Computed values

[r2SCAN] Ba2LaTi2O7 in I4/mmm, neutral O vacancy (site 3 of 3), 24-atom cell: density of electronic states g(E) within roughly 0.4 eV on either side of the Fermi level = 0.373 states/eV per atom